| compound | symmetry | system | expt. | functional | remark | result |
|---|---|---|---|---|---|---|
| rhombohedral HfSiC2(11-20) surface | R3m | t_film = 6.6 Å | - | DFT (PBEsol) | - | ionization energy 3.9 eV |
| monoclinic hafnium trisulfide | P21/m | two-dimensional (2D) nanosheet, 3-layer | - | r2SCAN+D3(BJ) | - | cleavage energy 0.4 J/m2 |
| tetragonal BaTiGe (barium titanium germanide) | P4/nmm | In-on-Ge substitution, -1.6% equibiaxial strain parallel to (001), In doping level 25% | - | DFT (PBE) | - | lattice constant a 4.244 Å; lattice constant c 10.63 Å; mean distance from the doped site to its 4 nearest neighbours 2.789 Å; change in volume per atom 0.920 % |
| Ta2WMoS8 | P1 | P substituting for S (site 2 of 8), 1 in 16 | - | MACE-MPA-0 (machine-learned potential) | doubtful: it includes the strain energy of another functional's geometry | substitution energy 1.5 eV |
| BiSbS3 | - | Sn-on-Bi substitution in a sheet, 1 in every 4 substituted | - | DFT (r2SCAN) | - | substitution energy 0.4 eV |
| 4H-SnS2 | P63mc | sheet, 4 layers | SnS2 (P-3m1): ionisation energy 6.54 eV | HSEsol | doubtful | ionization energy 7.2 eV |
| CoTi | Pm-3m | (110) surface, 16.6 Å film | - | RPBE | - | spin polarisation near the Fermi level 25.84 %; largest spin moment on one atom 0.828 μB |
| tetragonal NaAlSi (sodium aluminum silicide) | P4/nmm | (100)-oriented surface, t_film = 10.2 Å | - | DFT (r2SCAN) | - | density of states within about 0.2 eV of the Fermi level 0.126 states/eV per atom |
| AlInGa6P4As4 | P1 | - | - | HSE03 | doubtful: it includes the strain energy of another functional's geometry | energy of mixing from InGa3P2As2 and AlGa3P2As2 in the Cm structure 1.240 meV/atom |
| CaZrS3 | R32 | - | - | PET-MAD-S 1.6+D3(BJ) (machine-learned potential) | - | shear modulus (Hill average) 27.18 GPa; Young's modulus (Hill average) 72.47 GPa; elastic constant C11 101.8 GPa; elastic constant C12 58.80 GPa; elastic constant C13 55.11 GPa; elastic constant C33 109.9 GPa |
| karrooite (MgTi2O5) | Cmcm | (001) surface, 15.0 Å film | - | SevenNet-l3i5 (machine-learned potential) | - | surface energy 1.0 J/m2 |
| monoclinic ScSbTe3 | P2/m | two-dimensional (2D) nanosheet, layer number N = 1 | - | PBE+D3(BJ) | - | mean electron effective mass 0.28 m_e |
| rhombohedral InGa3O6 (indium gallium oxide) | R3 | Zn-on-Ga substitution (site 2 of 3), dopant: Zn, 16.7% | - | DFT (PBEsol) | - | lattice constant a 5.148 Å; lattice constant c 13.73 Å; mean distance from the doped site to its 6 nearest neighbours 2.071 Å; change in volume per atom 0.721 % |
| orthorhombic FeTeS(010) surface | Pmn21 | t_film = 4.9 Å | - | DFT (PBE) | doubtful | work function 5.0 eV |
| RuAl2 | I4/mmm | neutral Ru vacancy, under -0.5% of biaxial strain in the (001) plane, 27-atom cell, Ru-rich | - | DFT (r2SCAN) | doubtful: it includes the strain energy of another functional's geometry | formation energy 3.2 eV |
| tetragonal lanthanum copper oxyselenide(100) surface | P4/nmm | t_film = 4.0 Å | bulk LaCuOSe (P4/nmm): band gap 2.8 eV (direct) | hybrid DFT (HSE06) | - | calculated band gap 2.1 eV |
| Sn3H (tin hydride) | - | two-dimensional (2D) nanosheet, H → Cl in the outermost H layer | - | DFT (PBEsol) | doubtful | work function 6.3 eV |
| NaLiGa2Te4 | I-4 | - | - | DFT (PBE) | - | volume 33 Å³/atom |
| InSbSe2Te | - | two-dimensional (2D) nanosheet | - | DFT (PBEsol) | - | lattice constant a 4.077 Å; height between the outermost atoms 6.806 Å |
| tetragonal BaAg2O2 (barium silver oxide) | I41/amd | neutral Ba vacancy, 30-atom cell, chemical potentials of the pure elements | - | DFT (r2SCAN) | - | formation energy 6.9 eV |
| chalcopyrite TlCuSe2(110) surface | - | t_film = 8.3 Å | - | WC | - | calculated smallest direct gap 0.241 eV |
| rhombohedral Zn5S4Se(11-20) surface | R3m | t_film = 5.7 Å | - | optB88-vdW | - | ionization energy 6.2 eV |
| monoclinic Sn2Si4C3Ge3 | Cm | - | - | DFT (PBEsol) | - | mean distance from Sn to its 2 nearest neighbours 2.248 Å |
| monoclinic MnSSe | P2/m | - | - | DFT (LDA) | - | volume 17 Å³/atom |